formula & functional & remark & smallest bond length between P of the adsorbate and Si of the surface [Å] & smallest bond length between P of the adsorbate and Mo of the surface [Å] & d_P–P of the adsorbed species [Å] \\
\hline
P2 on Si-terminated tetragonal MoSi$_2$(112) & rev-vdW-DF2 & the surface itself rearranges & 2.23 & 2.60 & 2.23 \\